First-principles data

crystal; symmetry; case; functional; remark; result
Nb1 Si4 Ti3; Pmmm, orthorhombic; (001) biaxial strain ε∥ = -1.2%, ordered-cell indexing; DFT (PBE); -; density of states within about 0.4 eV of the Fermi level 0.583 states/eV per atom
cuprostibite (Cu₂Sb); -; nickel on the copper site (9-fold site), 1 in every 16 substituted; RPBE; -; density of states within about 0.4 eV of the Fermi level 0.314 states/eV per atom
Al3 Co1 Cu2; P4/mmm, tetragonal; neutral vacant aluminum site (next to 6 Al and 8 Cu), supercell of 24 atoms; DFT (r2SCAN); -; "density of states within about 0.4 eV of the Fermi level 0.251 states/eV per atom; spin polarisation near the Fermi level 7.68 %; net spin moment of the cell 2.563 μB; largest spin moment on one atom 0.812 μB"
ordered Si₀.₅Sn₀.₅; R3m, rhombohedral; phosphorus on the silicon site (next to 4 Sn), dopant: P, 6.25%; DFT (PBE); -; density of states within about 0.4 eV of the Fermi level 0.191 states/eV per atom
Mo1 O1 Se1; P2₁3, cubic; indium on the molybdenum site, dopant: In, 25%; PW91; -; density of states within about 0.4 eV of the Fermi level 0.618 states/eV per atom
S4 V3; P6₃/m, hexagonal; -; PW91; -; density of states within about 0.4 eV of the Fermi level 0.575 states/eV per atom
Mn2 Ni5 Pt1; P4/mmm, tetragonal; neutral vacant platinum site, supercell of 32 atoms; DFT (PBEsol); doubtful; "density of states within about 0.4 eV of the Fermi level 1.056 states/eV per atom; spin polarisation near the Fermi level 12.31 %"
TiHf2NbSi4; Pmmm; -; TPSS; -; density of states within about 0.4 eV of the Fermi level 0.511 states/eV per atom